We ran HSE06 on a Zr atom (bonded to 6 O at 2.00 to 2.23 Å; 1.2 Å into the orthorhombic Hf0.5Zr0.5O2 from the interface) in a stack of o-phase Hf₀.₅Zr₀.₅O₂(100) on an amorphous SiO₂ layer (remark: one small model of the interface; the alloy is an ordered stand-in) and found that its IAO partial charge on Zr in the ground state is 1.63 e.